## Y2Rh3Sn5 (Cmc21), after r2SCAN structural relaxation, unit cell with a < c < b
r2SCAN + SOC + Boltzmann transport with a constant relaxation time results
remark: the same calculation in r2SCAN missed its lab check on Hall coefficients for a constant mean free path; so anisotropic that a polycrystal's value can lie far from the mean
ordinary low-field Hall coefficient R_H for B ∥ a at 295 K (negative for electrons): 7.80 ×10⁻¹⁰ m³/C
normal Hall coefficient at 295 K (low field along b, negative for n-type conduction): 3.42 ×10⁻¹⁰ m³/C
normal Hall coefficient at 295 K in a weak magnetic field parallel to c (negative for n-type conduction): 6.02 ×10⁻¹⁰ m³/C
direction-averaged ordinary low-field Hall coefficient R_H at 295 K (negative for electrons): 5.75 ×10⁻¹⁰ m³/C

## Li3Tl (Fm-3m), r2SCAN structure
r2SCAN + Boltzmann transport with a constant relaxation time results
remark: this method missed its lab check on Hall coefficients for a constant mean free path
ordinary Hall coefficient R_0 in the weak-field limit at 295 K (negative for electron-like carriers): 1.15 ×10⁻¹⁰ m³/C

## Heusler ScPd2Ga, r2SCAN-relaxed structure
LAK + Boltzmann transport with a constant relaxation time results
remark: the same calculation in r2SCAN missed its lab check on Hall coefficients for a constant mean free path; the lattice has imaginary phonons at 295 K in one or more functionals
ordinary Hall coefficient R_0 in the weak-field limit at 295 K (negative for electron-like carriers): 0.437 ×10⁻¹⁰ m³/C

## tetragonal trinickel phosphide, r2SCAN-relaxed structure
LAK + Boltzmann transport with a constant mean free path results
remark: the same calculation in r2SCAN missed its lab check; so anisotropic that a polycrystal's value can lie far from the mean
ordinary low-field Hall coefficient R_H for B ∥ a at 295 K (negative for electrons): -0.672 ×10⁻¹⁰ m³/C
normal Hall coefficient at 295 K in a weak magnetic field parallel to c (negative for n-type conduction): 4.60 ×10⁻¹⁰ m³/C
direction-averaged ordinary low-field Hall coefficient R_H at 295 K (negative for electrons): 1.09 ×10⁻¹⁰ m³/C

## CaPt2Ge2 (P4/nmm), r2SCAN-relaxed structure
r2SCAN + SOC + Boltzmann transport with a constant relaxation time results
remark: the same calculation in r2SCAN missed its lab check on Hall coefficients for a constant mean free path; the mean Hall coefficient's sign depends on the scattering that is assumed; so anisotropic that a polycrystal's value can lie far from the mean
ordinary low-field Hall coefficient R_H for B ∥ a at 295 K (negative for electrons): -0.201 ×10⁻¹⁰ m³/C
normal Hall coefficient at 295 K in a weak magnetic field parallel to c (negative for n-type conduction): -0.351 ×10⁻¹⁰ m³/C
direction-averaged ordinary low-field Hall coefficient R_H at 295 K (negative for electrons): -0.251 ×10⁻¹⁰ m³/C

## LaPdSn (P-62m), r2SCAN structure
r2SCAN + SOC + Boltzmann transport with a constant mean free path results
remark: the same calculation in r2SCAN missed its lab check; so anisotropic that a polycrystal's value can lie far from the mean
ordinary low-field Hall coefficient R_H for B ∥ a at 295 K (negative for electrons): 5.82 ×10⁻¹⁰ m³/C
normal Hall coefficient at 295 K in a weak magnetic field parallel to c (negative for n-type conduction): -43.3 ×10⁻¹⁰ m³/C
direction-averaged ordinary low-field Hall coefficient R_H at 295 K (negative for electrons): -10.6 ×10⁻¹⁰ m³/C

## LiRuGa2 (Fm-3m), r2SCAN-relaxed structure
r2SCAN + SOC + Boltzmann transport with a constant mean free path results
remark: the same calculation in r2SCAN missed its lab check; the mean Hall coefficient's sign depends on the scattering that is assumed
ordinary Hall coefficient R_0 in the weak-field limit at 295 K (negative for electron-like carriers): -0.516 ×10⁻¹⁰ m³/C

## BaPd5 (P6/mmm), r2SCAN-relaxed structure
PBEsol + Boltzmann transport with a constant relaxation time results
remark: the same calculation in r2SCAN missed its lab check on Hall coefficients for a constant mean free path; a component's sign depends on the scattering that is assumed
ordinary low-field Hall coefficient R_H for B ∥ a at 295 K (negative for electrons): -0.481 ×10⁻¹⁰ m³/C
normal Hall coefficient at 295 K in a weak magnetic field parallel to c (negative for n-type conduction): 1.92 ×10⁻¹⁰ m³/C
direction-averaged ordinary low-field Hall coefficient R_H at 295 K (negative for electrons): 0.318 ×10⁻¹⁰ m³/C

## Pd2Tl (Pnma), relaxed using the r2SCAN functional, b the shortest axis and c the longest
HSE06 + Boltzmann transport with a constant mean free path results
remark: the same calculation in r2SCAN missed its lab check; so anisotropic that a polycrystal's value can lie far from the mean
ordinary low-field Hall coefficient R_H for B ∥ a at 295 K (negative for electrons): 1.42 ×10⁻¹⁰ m³/C
normal Hall coefficient at 295 K (low field along b, negative for n-type conduction): -2.93 ×10⁻¹⁰ m³/C
normal Hall coefficient at 295 K in a weak magnetic field parallel to c (negative for n-type conduction): 4.67 ×10⁻¹⁰ m³/C
direction-averaged ordinary low-field Hall coefficient R_H at 295 K (negative for electrons): 1.05 ×10⁻¹⁰ m³/C

## MgRuSn4 (I4/mcm), r2SCAN-relaxed structure
r2SCAN + Boltzmann transport with a constant relaxation time results
remark: this method missed its lab check on Hall coefficients for a constant mean free path; the mean Hall coefficient's sign depends on the scattering that is assumed; so anisotropic that a polycrystal's value can lie far from the mean
ordinary low-field Hall coefficient R_H for B ∥ a at 295 K (negative for electrons): 12.6 ×10⁻¹⁰ m³/C
normal Hall coefficient at 295 K in a weak magnetic field parallel to c (negative for n-type conduction): 15.8 ×10⁻¹⁰ m³/C
direction-averaged ordinary low-field Hall coefficient R_H at 295 K (negative for electrons): 13.7 ×10⁻¹⁰ m³/C

## RbGa7 (R-3m), r2SCAN structure
HSE06 + Boltzmann transport with a constant relaxation time results
remark: the same calculation in r2SCAN missed its lab check on Hall coefficients for a constant mean free path; a component's sign depends on the scattering that is assumed; so anisotropic that a polycrystal's value can lie far from the mean
ordinary low-field Hall coefficient R_H for B ∥ a at 295 K (negative for electrons): -35.3 ×10⁻¹⁰ m³/C
normal Hall coefficient at 295 K in a weak magnetic field parallel to c (negative for n-type conduction): 24.4 ×10⁻¹⁰ m³/C
direction-averaged ordinary low-field Hall coefficient R_H at 295 K (negative for electrons): -15.4 ×10⁻¹⁰ m³/C

## SrNi2Ge2 (I4/mmm), r2SCAN structure
r2SCAN + SOC + Boltzmann transport with a constant relaxation time results
remark: the same calculation in r2SCAN missed its lab check on Hall coefficients for a constant mean free path
ordinary low-field Hall coefficient R_H for B ∥ a at 295 K (negative for electrons): 1.83 ×10⁻¹⁰ m³/C
normal Hall coefficient at 295 K in a weak magnetic field parallel to c (negative for n-type conduction): 0.253 ×10⁻¹⁰ m³/C
direction-averaged ordinary low-field Hall coefficient R_H at 295 K (negative for electrons): 1.30 ×10⁻¹⁰ m³/C

## Nb3Ir (Pm-3n), r2SCAN structure
r2SCAN + Boltzmann transport with a constant relaxation time results
remark: this method missed its lab check on Hall coefficients for a constant mean free path; the mean Hall coefficient's sign depends on the scattering that is assumed
ordinary Hall coefficient R_0 in the weak-field limit at 295 K (negative for electron-like carriers): -0.041 ×10⁻¹⁰ m³/C

## Ba5Ga5Sn (P-6m2), r2SCAN-relaxed structure
HSE06 + Boltzmann transport with a constant relaxation time results
remark: the same calculation in r2SCAN missed its lab check on Hall coefficients for a constant mean free path; may not be converged
ordinary low-field Hall coefficient R_H for B ∥ a at 295 K (negative for electrons): 9.18 ×10⁻¹⁰ m³/C
normal Hall coefficient at 295 K in a weak magnetic field parallel to c (negative for n-type conduction): -9.50 ×10⁻¹⁰ m³/C
direction-averaged ordinary low-field Hall coefficient R_H at 295 K (negative for electrons): 2.95 ×10⁻¹⁰ m³/C

## Li2AuGa (F-43m), r2SCAN structure
PBEsol + Boltzmann transport with a constant mean free path results
remark: the same calculation in r2SCAN missed its lab check
ordinary Hall coefficient R_0 in the weak-field limit at 295 K (negative for electron-like carriers): 0.540 ×10⁻¹⁰ m³/C

## Sr2Pd3P3 (Immm), r2SCAN-relaxed structure, a < b < c
r2SCAN + SOC + Boltzmann transport with a constant relaxation time results
remark: the same calculation in r2SCAN missed its lab check on Hall coefficients for a constant mean free path; a component's sign depends on the scattering that is assumed; so anisotropic that a polycrystal's value can lie far from the mean
ordinary low-field Hall coefficient R_H for B ∥ a at 295 K (negative for electrons): -3.52 ×10⁻¹⁰ m³/C
normal Hall coefficient at 295 K (low field along b, negative for n-type conduction): 6.04 ×10⁻¹⁰ m³/C
normal Hall coefficient at 295 K in a weak magnetic field parallel to c (negative for n-type conduction): 0.611 ×10⁻¹⁰ m³/C
direction-averaged ordinary low-field Hall coefficient R_H at 295 K (negative for electrons): 1.04 ×10⁻¹⁰ m³/C

## TaN (P-62m), r2SCAN structure
LAK + Boltzmann transport with a constant mean free path results
remark: the same calculation in r2SCAN missed its lab check; the mean Hall coefficient's sign depends on the scattering that is assumed
ordinary low-field Hall coefficient R_H for B ∥ a at 295 K (negative for electrons): -0.122 ×10⁻¹⁰ m³/C
normal Hall coefficient at 295 K in a weak magnetic field parallel to c (negative for n-type conduction): -3.89 ×10⁻¹⁰ m³/C
direction-averaged ordinary low-field Hall coefficient R_H at 295 K (negative for electrons): -1.38 ×10⁻¹⁰ m³/C

## Ru2B3 (P63/mmc), r2SCAN-relaxed structure
HSE06 + Boltzmann transport with a constant mean free path results
remark: the same calculation in r2SCAN missed its lab check; a component's sign depends on the scattering that is assumed
ordinary low-field Hall coefficient R_H for B ∥ a at 295 K (negative for electrons): 3.77 ×10⁻¹⁰ m³/C
normal Hall coefficient at 295 K in a weak magnetic field parallel to c (negative for n-type conduction): -1.09 ×10⁻¹⁰ m³/C
direction-averaged ordinary low-field Hall coefficient R_H at 295 K (negative for electrons): 2.15 ×10⁻¹⁰ m³/C

## Lu2Ni3Si5 (Ibam), relaxed using the r2SCAN functional, c the shortest axis and b the longest
PBEsol + Boltzmann transport with a constant mean free path results
remark: the same calculation in r2SCAN missed its lab check
ordinary low-field Hall coefficient R_H for B ∥ a at 295 K (negative for electrons): 7.71 ×10⁻¹⁰ m³/C
normal Hall coefficient at 295 K (low field along b, negative for n-type conduction): 7.08 ×10⁻¹⁰ m³/C
normal Hall coefficient at 295 K in a weak magnetic field parallel to c (negative for n-type conduction): 8.20 ×10⁻¹⁰ m³/C
direction-averaged ordinary low-field Hall coefficient R_H at 295 K (negative for electrons): 7.66 ×10⁻¹⁰ m³/C

## titanium aluminium carbide 312 MAX phase, r2SCAN-relaxed structure
LAK + Boltzmann transport with a constant relaxation time results
remark: the same calculation in r2SCAN missed its lab check on Hall coefficients for a constant mean free path; so anisotropic that a polycrystal's value can lie far from the mean
ordinary low-field Hall coefficient R_H for B ∥ a at 295 K (negative for electrons): 1.97 ×10⁻¹⁰ m³/C
normal Hall coefficient at 295 K in a weak magnetic field parallel to c (negative for n-type conduction): 0.702 ×10⁻¹⁰ m³/C
direction-averaged ordinary low-field Hall coefficient R_H at 295 K (negative for electrons): 1.55 ×10⁻¹⁰ m³/C

## BaRh2Ge2 (I4/mmm), r2SCAN-relaxed structure
PBEsol + Boltzmann transport with a constant mean free path results
remark: the same calculation in r2SCAN missed its lab check; the mean Hall coefficient's sign depends on the scattering that is assumed
ordinary low-field Hall coefficient R_H for B ∥ a at 295 K (negative for electrons): 7.43 ×10⁻¹⁰ m³/C
normal Hall coefficient at 295 K in a weak magnetic field parallel to c (negative for n-type conduction): -18.1 ×10⁻¹⁰ m³/C
direction-averaged ordinary low-field Hall coefficient R_H at 295 K (negative for electrons): -1.06 ×10⁻¹⁰ m³/C

## Ti2Rh (I4/mmm), r2SCAN structure
LAK + Boltzmann transport with a constant relaxation time results
remark: the same calculation in r2SCAN missed its lab check on Hall coefficients for a constant mean free path
ordinary low-field Hall coefficient R_H for B ∥ a at 295 K (negative for electrons): -0.984 ×10⁻¹⁰ m³/C
normal Hall coefficient at 295 K in a weak magnetic field parallel to c (negative for n-type conduction): 4.79 ×10⁻¹⁰ m³/C
direction-averaged ordinary low-field Hall coefficient R_H at 295 K (negative for electrons): 0.941 ×10⁻¹⁰ m³/C

## La2CCl (R-3m), r2SCAN structure
LAK + Boltzmann transport with a constant relaxation time results
remark: the same calculation in r2SCAN missed its lab check on Hall coefficients for a constant mean free path; so anisotropic that a polycrystal's value can lie far from the mean
ordinary low-field Hall coefficient R_H for B ∥ a at 295 K (negative for electrons): -5.35 ×10⁻¹⁰ m³/C
normal Hall coefficient at 295 K in a weak magnetic field parallel to c (negative for n-type conduction): -4.30 ×10⁻¹⁰ m³/C
direction-averaged ordinary low-field Hall coefficient R_H at 295 K (negative for electrons): -5.00 ×10⁻¹⁰ m³/C

## hexagonal molybdenum monophosphide
RPBE + Boltzmann transport with electron-phonon scattering results
remark: the same calculation in r2SCAN missed its lab check on Hall coefficients for a constant mean free path
ordinary low-field Hall coefficient R_H for B ∥ a at 295 K (negative for electrons): 1.05 ×10⁻¹⁰ m³/C
normal Hall coefficient at 295 K in a weak magnetic field parallel to c (negative for n-type conduction): -3.66 ×10⁻¹⁰ m³/C
direction-averaged ordinary low-field Hall coefficient R_H at 295 K (negative for electrons): -0.521 ×10⁻¹⁰ m³/C
phonon-limited Hall mobility at 295 K from direction-averaged transport coefficients: 4.6 cm²/Vs

## Y3NiAl3Ge2 (P-62m), r2SCAN-relaxed structure
r2SCAN + Boltzmann transport with a constant relaxation time results
remark: this method missed its lab check on Hall coefficients for a constant mean free path; a component's sign depends on the scattering that is assumed
ordinary low-field Hall coefficient R_H for B ∥ a at 295 K (negative for electrons): 0.389 ×10⁻¹⁰ m³/C
normal Hall coefficient at 295 K in a weak magnetic field parallel to c (negative for n-type conduction): -2.19 ×10⁻¹⁰ m³/C
direction-averaged ordinary low-field Hall coefficient R_H at 295 K (negative for electrons): -0.472 ×10⁻¹⁰ m³/C

## B2 LuIr (Pm-3m), r2SCAN structure
LAK + Boltzmann transport with a constant relaxation time results
remark: the same calculation in r2SCAN missed its lab check on Hall coefficients for a constant mean free path; the mean Hall coefficient's sign depends on the scattering that is assumed
ordinary Hall coefficient R_0 in the weak-field limit at 295 K (negative for electron-like carriers): 8.67 ×10⁻¹⁰ m³/C

## Ti2InC (P63/mmc), r2SCAN-relaxed structure
PBEsol + Boltzmann transport with a constant mean free path results
remark: the same calculation in r2SCAN missed its lab check; the mean Hall coefficient's sign depends on the scattering that is assumed; so anisotropic that a polycrystal's value can lie far from the mean
ordinary low-field Hall coefficient R_H for B ∥ a at 295 K (negative for electrons): -0.316 ×10⁻¹⁰ m³/C
normal Hall coefficient at 295 K in a weak magnetic field parallel to c (negative for n-type conduction): 3.66 ×10⁻¹⁰ m³/C
direction-averaged ordinary low-field Hall coefficient R_H at 295 K (negative for electrons): 1.01 ×10⁻¹⁰ m³/C

## Pd13Ga5 (C2/m), crystal structure from r²SCAN, cell edges b, c, a in order of increasing length
PBEsol + Boltzmann transport with a constant mean free path results
remark: the same calculation in r2SCAN missed its lab check
direction-averaged ordinary low-field Hall coefficient R_H at 295 K (negative for electrons): -2.53 ×10⁻¹⁰ m³/C

## L12 LuPt3 (Pm-3m)
r2SCAN + Boltzmann transport with electron-phonon scattering results
remark: this method missed its lab check on Hall coefficients for a constant mean free path
ordinary Hall coefficient R_0 in the weak-field limit at 295 K (negative for electron-like carriers): 2.65 ×10⁻¹⁰ m³/C
lattice-scattering-limited Hall mobility at 295 K: 17 cm²/Vs

## tetragonal YC2 (I4/mmm), r2SCAN structure
HSE06 + Boltzmann transport with a constant mean free path results
remark: the same calculation in r2SCAN missed its lab check
ordinary low-field Hall coefficient R_H for B ∥ a at 295 K (negative for electrons): -2.60 ×10⁻¹⁰ m³/C
normal Hall coefficient at 295 K in a weak magnetic field parallel to c (negative for n-type conduction): -2.06 ×10⁻¹⁰ m³/C
direction-averaged ordinary low-field Hall coefficient R_H at 295 K (negative for electrons): -2.42 ×10⁻¹⁰ m³/C

## Mg2Rh (I4/mmm)
r2SCAN + Boltzmann transport with electron-phonon scattering results
remark: this method missed its lab check on Hall coefficients for a constant mean free path
ordinary low-field Hall coefficient R_H for B ∥ a at 295 K (negative for electrons): 0.584 ×10⁻¹⁰ m³/C
normal Hall coefficient at 295 K in a weak magnetic field parallel to c (negative for n-type conduction): 2.39 ×10⁻¹⁰ m³/C
direction-averaged ordinary low-field Hall coefficient R_H at 295 K (negative for electrons): 1.19 ×10⁻¹⁰ m³/C
phonon-limited Hall mobility at 295 K from direction-averaged transport coefficients: 20 cm²/Vs

## Ca2Ir2Si (C2/c), crystal structure from r²SCAN, cell edges b, c, a in order of increasing length
r2SCAN + SOC + Boltzmann transport with a constant mean free path results
remark: the same calculation in r2SCAN missed its lab check; so anisotropic that a polycrystal's value can lie far from the mean
direction-averaged ordinary low-field Hall coefficient R_H at 295 K (negative for electrons): 2.72 ×10⁻¹⁰ m³/C